Calculated properties

- Ti2SiGe3 (C2), (100) surface, 4.3 Å film: MACE-MPA-0 (machine-learned potential) surface energy per unit area 1.18 J/m²